With rev-vdW-DF2, we obtain for N in place of one Si atom 5.4 Å below the Si-terminated C49-TiSi2(021) surface (axes a < c < b, N relaxes off the site) (remark: this method missed its lab check on pure metals; the real surface would probably be partly covered by its own adatoms) an E_subst for N replacing Si, with μ(N) = E(NH3, gas) − (3/2)E(H2, gas) and μ(Si) = E(solid Si) per atom of 2.26 eV.

With rev-vdW-DF2, we obtain for Si-terminated tetragonal MoSi2(112) with one Mo atom 5.0 Å below the surface replaced by Pt (remark: this method missed its lab check on pure metals) a substitution energy of Pt for Mo relative to bulk Pt and bulk Mo of 1.29 eV.